DFT-r2SCAN run on Pt2CuZn4 (P21/c) finished: interband ε2 (3 eV) = 11, interband ε2 (5 eV) = 6.3